{"compound": "Fe–I pair (neutral atoms, isolated)", "system": "lowest-energy state found, zero impact parameter, as a function of c.m. collision energy", "method": "scalar-relativistic LDA", "remark": "not checked against measurements", "distance of closest approach at 1000 eV [Å]": 0.619, "distance of closest approach at 3000 eV [Å]": 0.4451}